Calculated properties

formula  space group  case  theory  result
Ti2PtSi2  P4/mbm  -  PET-OMat-S (machine-learned potential)  elastic modulus C44 101.3 GPa; Poisson's ratio ν_H in the Hill approximation 0.266; longitudinal sound speed in the polycrystalline material 6.039 km s⁻¹; transverse wave speed c_T in a polycrystalline solid 3.411 km s⁻¹; Debye temperature from elastic wave velocities 459.0 K
Au3 K1 Na2 P2  #166  under +1.5% shear between [1-100] and [0001]  DSH  calculated E_g 1.2 eV